First-principles data

- α-cristobalite SiO2(101) with 4.9 single silanols per nm², band of the antisymmetric Si-C stretch of CH3 bonded to Si (mixed with the motion of the slab's own bonds; rock of CH3 bonded to Si; 2 modes per cell) at the reacting site before the step O-SiMe3* + SiCl4 → O-SiCl3* + SiMe3Cl (earlier: SiMe3(NMe2) binds at O-H and loses NMe2 as HNMe2), 1.6 nm² cell: rev-vdW-DF2 mean bond distance of the stretching bonds 1.870 Å